First-principles data

TaTi<sub>5</sub>C<sub>4</sub>Si<sub>2</sub> (space group #164), vanadium incorporated on the Ti sublattice (site 1 of 3), 1 in 20 by HSE06 hybrid DFT → density of states within about 0.4 eV of the Fermi level 0.258 states/eV per atom
Ti2TaMoSi4 (space group Pmm2), neutral Mo-on-Ti antisite (next to 4 Mo, 6 Si and 2 Ti), 32-atom cell by r2SCAN meta-GGA → density of states within about 0.4 eV of the Fermi level 0.491 states/eV per atom
RuCu3O6 (space group R-3) by r2SCAN meta-GGA → density of states within about 0.4 eV of the Fermi level 0.387 states/eV per atom, spin polarisation near the Fermi level -21.82 %, largest spin moment on one atom 1.344 μB
TiMoGe (titanium molybdenum germanide) (space group #62) by rVV10 → density of states within about 0.4 eV of the Fermi level 0.560 states/eV per atom
Hf3Ta3Zr2V (space group R3) by HSE06 hybrid DFT → density of states within about 0.4 eV of the Fermi level 0.890 states/eV per atom
La<sub>2</sub>Rh<sub>3</sub>AuGa<sub>4</sub> intermetallic (space group #115), neutral O<sub>i</sub> defect, 30-atom cell by HSE12s → density of states within about 0.4 eV of the Fermi level 0.522 states/eV per atom
Fe17NiGa6 (space group C2) by optB88-vdW → density of states within about 0.4 eV of the Fermi level 0.751 states/eV per atom, spin polarisation near the Fermi level -29.20 %, largest spin moment on one atom 2.295 μB
Ti<sub>2</sub>Ga intermetallic (space group #139), neutral Ti<sub>Ga</sub> defect, 27-atom cell by r2SCAN meta-GGA → density of states within about 0.4 eV of the Fermi level 0.829 states/eV per atom
Ta<sub>2</sub>AlC MAX phase, Be<sub>Al</sub> defect, 12.5% Be by DFT (PBEsol) → density of states within about 0.4 eV of the Fermi level 0.311 states/eV per atom
Ta<sub>4</sub>Pt<sub>4</sub>SiGe<sub>3</sub> (space group #6) by DFT (PBEsol) → density of states within about 0.4 eV of the Fermi level 0.514 states/eV per atom, energy of mixing from TaPtSi and TaPtGe in the Pnma structure -4.409 meV/atom
Ba<sub>2</sub>ZnGa<sub>4</sub>Si<sub>3</sub> (barium zinc gallium silicide) (space group #115), neutral V<sub>Si</sub> defect (4-fold site), 30-atom cell by WC → density of states within about 0.4 eV of the Fermi level 0.293 states/eV per atom
V<sub>6</sub>WO<sub>12</sub> (vanadium tungsten oxide) (space group #148), neutral Vac<sub>O</sub> defect (4-fold site), 38-atom cell by r2SCAN meta-GGA → density of states within about 0.4 eV of the Fermi level 0.310 states/eV per atom, spin polarisation near the Fermi level 88.82 %, net spin moment of the cell 24 μB, largest spin moment on one atom 1.643 μB
Sr<sub>2</sub>PdNi<sub>3</sub>As<sub>4</sub> (strontium palladium nickel arsenide) (space group #115), neutral As<sub>i</sub> defect, 30-atom cell by HSE06 hybrid DFT → density of states within about 0.4 eV of the Fermi level 0.346 states/eV per atom
CuSO<sub>4</sub> (space group #112), neutral Ar<sub>i</sub> defect, 24-atom cell by DFT (PBEsol) (remark: doubtful) → density of states within about 0.4 eV of the Fermi level 0.291 states/eV per atom, spin polarisation near the Fermi level -45.59 %, net spin moment of the cell 1.994 μB, largest spin moment on one atom 0.572 μB
BaIrO2 (space group Cmcm) by r2SCAN meta-GGA → density of states within about 0.4 eV of the Fermi level 0.325 states/eV per atom
La<sub>4</sub>SnPTe<sub>2</sub> (space group #10), neutral Sn<sub>La</sub> defect (next to 1 P, 2 Sn and 3 Te), 32-atom cell by r2SCAN meta-GGA → density of states within about 0.4 eV of the Fermi level 0.313 states/eV per atom